First-principles data

Lu2SnS5 (Imm2) by r²SCAN → net magnetization 0.00 μ_B/atom
BeB2C4N2 (P-3m1) by r2SCAN+rVV10 → net magnetization 0.00 μ_B/atom
Na2Pt3P (R-3m) by r²SCAN → net magnetization 0.00 μ_B/atom
Hf2Zr2PtCu (P4/mmm) by r²SCAN → net magnetization 0.00 μ_B/atom
2H-WS2 (P6_3/mmc) by optB86b-vdW → net magnetization 0.00 μ_B/atom
Mg2AlB4O (P-3m1) by r²SCAN → net magnetization 0.00 μ_B/atom
Ho2ZnIn3 (P3m1) by r²SCAN (remark: 4f moments left out) → net magnetization 0.00 μ_B/atom
NbMoO4 (I41md) by r2SCAN+U → net magnetization 0.00 μ_B/atom
Ba2TiO4 (Fmm2) by PBEsol → net magnetization 0.00 μ_B/atom
Dy2Pd2Pb (P4/mbm) by r²SCAN (remark: 4f moments left out) → net magnetization 0.00 μ_B/atom
Cu3WO6 (Pa-3) by r2SCAN+U → net magnetization 0.00 μ_B/atom
SmMg3Bi (P4/nmm) by r²SCAN (remark: 4f moments left out) → net magnetization 0.00 μ_B/atom